When the reaction Hf* + DME(g) → Hf(DME)* (DME = 1,2-dimethoxyethane) at a top Hf atom (originally bonded to 6 F; already out on the surface, 6.3 Å from its lattice site) on fluorinated (-111)-oriented slab of monoclinic HfO2 with 18.3 × 10¹⁴ fluorine atoms per cm² (1.31 nm² supercell with the surface rebuilt) is calculated with ωB97M-V//r2SCAN+rVV10 (remark: not checked against measurements; includes a rearrangement of the surface; the surface has many rebuilt forms, and lower ones may exist; the surface is metastable, as it has a lower form), the reaction energy ΔE for taking up the ligand is -2.65 eV.
When the reaction Zr(OCH3)2* + F* + CH3OH(g) → Zr(OCH3)3* + HF(g) at a top Zr atom (originally bonded to 6 F) on amorphous-state ZrF4 (1.39 nm² surface cell) is calculated with ωB97M-V//r2SCAN+rVV10 (remark: not checked against measurements; a state may be metastable; one site of one small amorphous model), the reaction energy ΔE for taking up the ligand is 0.29 eV.